Compound & Symmetry & Method & Remark & Bulk modulus [GPa] \\
\hline
MnFeCo$_4$Ni$_8$ & No. 8 & MEAM (force field) & - & 200 \\
Mg$_6$Si$_3$Ge & No. 38 & PET-OMAD-S (machine-learned potential) & - & 57 \\
HfCrAl$_4$ & No. 51 & MACE-MPA-0 (machine-learned potential) & - & 103 \\
MnFePt$_6$Ni & No. 42 & MACE-MPA-0 (machine-learned potential) & - & 223 \\
AgRh$_3$NiPt$_4$ & No. 42 & PET-OMat-S (machine-learned potential) & - & 207 \\
Mn5Fe2Ni3 & P4/mmm & SevenNet-l3i5 (machine-learned potential) & - & 179 \\
Ti$_2$TaNbC$_4$ & No. 99 & MACE-MPA-0 (machine-learned potential) & - & 307 \\
LaAu4 & I4/mmm & PET-MAD-S 1.6 (machine-learned potential) & - & 99 \\
VFe$_4$Pt$_5$ & No. 123 & SevenNet-l3i5 (machine-learned potential) & - & 222 \\
La$_4$PdAg$_3$ & No. 123 & PBEsol & - & 61 \\
ZnAg & Fd-3m & SevenNet-0 (machine-learned potential) & - & 84 \\
WPt$_{12}$ & No. 204 & EAM (force field) & - & 225 \\
ZnGe2O5 & C2/c & MACE-MPA-0 (machine-learned potential) & - & 143 \\
TiPtNiZn & No. 119 & SevenNet-0 (machine-learned potential) & doubtful: it relaxed to a cell whose proportions differ from the given one's by over 8% & 161 \\
MgCu$_6$Zn$_6$ & No. 191 & PET-MAD-S 1.6 (machine-learned potential) & - & 105 \\
SrZnBiSb & I4/mmm & PBEsol & - & 40 \\